Computed values

- α-cristobalite SiO2(101) with 4.9 single silanols per nm², C atom (in C4H11O2Si; bonded to 2 H, C and Si) of the adsorbed product of the step O-Si(nPr)(OMe)2* + H2O → O-Si(nPr)(OH)(OMe)* + MeOH (earlier: Si(nPr)(OMe)3 binds at O-H and loses OMe as MeOH), coverage 0.61 per nm²: r2SCAN ΔSCF on r2SCAN+rVV10 geometries (remark: not checked against measurements; the product may have lower forms) core-level C 1s binding-energy shift (relative to C bonded to 2 H, C and Si in gaseous Si(nPr)(OMe)3) 0.22 eV, initial-state part of the C 1s shift (relative to C bonded to 2 H, C and Si in gaseous Si(nPr)(OMe)3) 0.74 eV, final-state (screening) part of the C 1s shift (relative to C bonded to 2 H, C and Si in gaseous Si(nPr)(OMe)3) -0.52 eV
- monoclinic HfO2(-111) hydroxylated to 2.3 bridged and 2.3 terminal OH groups/nm², C atom (in C6H16HfN2; bonded to 3 H and C; C-C 1.52 Å) of the adsorbed product of the step O-H* + O-Hf(NEtMe)3* → (O)2Hf(NEtMe)2* + HNEtMe (earlier: Hf(NEtMe)4 binds at O-H and loses NEtMe as HNEtMe), coverage 0.76 per nm²: HSE06 ΔSCF on r2SCAN+rVV10 geometries (remark: not checked against measurements; the product may have lower forms) core-level C 1s binding-energy shift (relative to C bonded to 3 H and C in gaseous Hf(NEtMe)4) -0.12 eV
- adsorbate-free Mo(110), C atom (bonded to 3 F and C) of intact adsorbed CF3COOH, coverage 0.89 per nm²: RPBE ΔSCF on r2SCAN+rVV10 geometries (remark: not checked against measurements) core-level C 1s binding-energy shift (relative to C bonded to 3 F and C in gaseous CF3COOH, after adding the adsorbate-free surface's work function) -2.90 eV
- H-covered Ru(0001) (θ = 1 ML, fcc sites), C atom (in CHF3, which has no bond to the surface; bonded to H and 3 F) of reacted CF3 (turned into CHF3 (with H from the slab, with no bond to the surface)), coverage 0.99 per nm²: PBEsol ΔSCF on r2SCAN+rVV10 geometries (remark: not checked against measurements; other products may be lower) core-level C 1s binding-energy shift (relative to C bonded to 4 H in gaseous CH4, after adding the adsorbate-free surface's work function) 5.82 eV
- pristine p(2×2)-reconstructed Si(100) with buckled dimers, C atom (in C3H9Si; bonded to 3 H and Si; one of 3 alike) of the adsorbed product of the step SiMe3(NMe2) → SiMe3* + NMe2*, coverage 0.85 per nm²: PBEsol ΔSCF on r2SCAN+rVV10 geometries (remark: not checked against measurements; the product may have lower forms) core-level C 1s binding-energy shift (relative to C bonded to 3 H and Si in gaseous SiMe3(NMe2)) -0.54 eV
- pristine α-Al2O3(0001), C atom (in C4H12NSi; bonded to 3 H and N; one of 2 alike) of the adsorbed product of the step SiMe2(NMe2)2 → SiMe2(NMe2)* + NMe2*, coverage 0.73 per nm²: HSE06 ΔSCF on r2SCAN+rVV10 geometries (remark: not checked against measurements; the product may have lower forms) core-level C 1s binding-energy shift (relative to C bonded to 3 H and N in gaseous SiMe2(NMe2)2) -0.30 eV